Simulation summary

SnGe6Si [I-4], +3% biaxial strain in the (001) plane, other dimensions held | GGA-PBEsol | lowest optical-branch frequency at the BZ center (negative for an imaginary mode) 71.88 cm⁻¹